First-principles data

ZnFe₂Y₃ (space group No. 123)
functional: DFT-LDA
electronic density of states near the Fermi level (within about 0.2 eV): 1.335 states/eV per atom
spin polarization around the Fermi energy: -45.65 %
maximum site-projected spin moment: 2.097 Bohr magnetons

BaPtZn (space group P63/mmc), +2% uniaxial strain along [11-20], other dimensions held
functional: HSE06 hybrid DFT
electronic density of states near the Fermi level (within about 0.2 eV): 0.356 states/eV per atom
E(ε) − E(0): 3.097 meV/atom
σ_uniaxial (tensile > 0): 1.858 GPa

InAgAu₄ (space group No. 12)
functional: vdW-DF3-opt1
electronic density of states near the Fermi level (within about 0.2 eV): 0.314 states/eV per atom

Ru₂MnV (space group No. 123)
functional: r2SCAN meta-GGA
electronic density of states near the Fermi level (within about 0.2 eV): 0.520 states/eV per atom
mean magnitude of the group velocity on the Fermi surface: 3.868 10⁵ m/s
spin polarization around the Fermi energy: 47.63 %
maximum site-projected spin moment: 3.588 Bohr magnetons

gray tin (Sn), +1.2% (001) biaxial strain
functional: r²SCAN+rVV10
electronic density of states near the Fermi level (within about 0.2 eV): 0.034 states/eV per atom
E(ε) − E(0): 1.951 meV/atom
⟨σ∥⟩ (tension positive): 0.789 GPa

Sc₃LaS₄ (space group No. 221), -0.75% (001) biaxial strain
functional: SCAN+rVV10
electronic density of states near the Fermi level (within about 0.2 eV): 0.540 states/eV per atom
E(ε) − E(0): 2.264 meV/atom
⟨σ∥⟩ (tension positive): -2.010 GPa

PbZnAg₂Te₄ (space group No. 121)
functional: r²SCAN+rVV10
electronic density of states near the Fermi level (within about 0.2 eV): 0.314 states/eV per atom

InSn₂Au (space group No. 123)
functional: r2SCAN meta-GGA
electronic density of states near the Fermi level (within about 0.2 eV): 0.380 states/eV per atom
mean magnitude of the group velocity on the Fermi surface: 12.19 10⁵ m/s